{"compound": "α-cristobalite SiO2(101) with 4.9 single silanols per nm²", "system": "etch step (*O)SiF3 + HF(g) + NH3(g) → *OH + NH3(g) + SiF4(g) (HF breaking the last Si-O back bond, with NH3 as the proton's relay; once the site has reacted with 2 HF), 1.63 nm² cell", "method": "RPBE//r2SCAN+rVV10", "remark": "not checked against measurements; a proton is already shared or passed in the adsorbed state", "total adsorption energy of both molecules before reaction, negative if bound [eV]": -0.85}
{"compound": "a-Si3N4 surface model with 4.3 NH2 sites and 4.3 NH sites per nm²", "system": "etch step (*N)SiF3 + HF(g) + HF(g) → *NH + HF(g) + SiF4(g) (HF breaking the last Si-N back bond, with a second HF as the proton's relay; once the site has reacted with 2 HF; the site also has a dative bond to *NH2), pentacoordinate Si, starting bonds 1.61/1.61/1.63 Å to F and 1.73/2.15 Å to N, dissociation of the 1.73 Å bond, 1.16 nm² per cell", "method": "HSE06-D3(BJ)//r2SCAN+rVV10", "remark": "not checked against measurements; one patch of a glass that a learned potential made; one site of one small amorphous model; the surface is metastable, as it has a lower form", "total adsorption energy of the two co-adsorbed reactants (negative for exothermic adsorption) [eV]": -1.39}